Simulation summary

Ag(Zn) in tetragonal Zn₂SiO₄ [I4̄2d] (1 in 8) was studied in PBE+D3 (remark: doubtful: it includes the strain energy of another functional's geometry), where its energy of substitution equals 3.76 eV.
Within PET-OMat-S+D3(BJ) (machine-learned potential), As(S) (site 7 of 7) in trigonal W₄S₇Se [P3m1] (1 in 21) is found to have an energy of substitution of 1.76 eV.
Within DFT (PBEsol), Mo(V) in tetragonal Na₃VO₄ [I4̄2m] (1 in 4) is found to have an energy of substitution of 2.93 eV.
Within PBE+D4, Zn(Al) in trigonal GaAlInP₃ [P3m1] (1 in 4) (remark: doubtful: it includes the strain energy of another functional's geometry) is found to have an energy of substitution of 1.26 eV.
Within DFT (LDA), N(S) in orthorhombic Ge₂SSe [Pmn2₁] (1 in 8) (remark: doubtful: it relaxed to a cell whose proportions differ from the given one's by over 8%) is found to have an energy of substitution of 1.73 eV.
Within SCAN, Sn(Al) in orthorhombic Ga₃AlAs₄ [I222] (under +0.5% of biaxial strain in the (100) plane, 1 in 4) (remark: doubtful: it includes the strain energy of another functional's geometry) is found to have an energy of substitution of 1.94 eV.
Within DFT (LDA), Si substituting for Ga (site 1 of 3) in Ga5Al2Sb7 [Imm2] (1 in 10) (remark: doubtful: it includes the strain energy of another functional's geometry) is found to have an energy of substitution of 1.22 eV.
Within DFT (LDA), Se substituting for As (site 6 of 7) in Ga4Al3As7 [P1] (1 in 14) (remark: doubtful) is found to have an energy of substitution of 0.31 eV.
Within DFT (r2SCAN), La(Sr) in cubic Li₂Sr [Fd3̄m] (1 in 16) (remark: doubtful: it includes the strain energy of another functional's geometry) is found to have an energy of substitution of 0.53 eV.
Al(Ge) (4-fold site) in cubic spinel Ge₃N₄ (1 in 12) was studied in MACE-MPA-0 (machine-learned potential), where its energy of substitution equals -2.75 eV.
Ba(Sr) (site 2 of 2) in monoclinic Sr₃Ca₂O₅ [C2/m] (1 in 9) was studied in AM05 (remark: doubtful: it includes the strain energy of another functional's geometry), where its energy of substitution equals 0.67 eV.
Ga(Zn) (site 3 of 3) in orthorhombic MgZnO₂ [Amm2] (1 in 6) was studied in PBEsol+D3(BJ) (remark: doubtful: it includes the strain energy of another functional's geometry), where its energy of substitution equals 1.13 eV.